Calculations on Sr2GeAs2 [P21/c, monoclinic] with HSEsol (remark: doubtful) yield a real refractive index (589 nm) of 3.517. Calculations on substitutional antimony on the phosphorus site (SbP) (site 3 of 3) in Ca2AgCu3P4 [P-4m2, tetragonal] (25% Sb-doped) with DFT (LDA) (remark: doubtful) yield a real refractive index (589 nm) of 3.110. Calculations on ZnPbSe2 [P4/mmm, tetragonal] with rSCAN (remark: doubtful) yield a real refractive index (589 nm) of 4.778. With DFT-r2SCAN, we obtain for Ni3Sn-type Ni3In a real refractive index (589 nm) of 2.196, a real refractive index (193 nm) of 1.345 and a k (193 nm) of 1.849.